Calculated properties

HgV2O6 in Amm2 by DFT-LDA → calculated band gap 1.1 eV